DFT results

compound & symmetry & functional & remark & mixing energy relative to NbS2 and WS2 in the R-3m structure [meV/atom] \\
\hline
NbWS4 & P2/m & BEEF-vdW & doubtful: the cell and its end members may not have kept one structure & 2.467 \\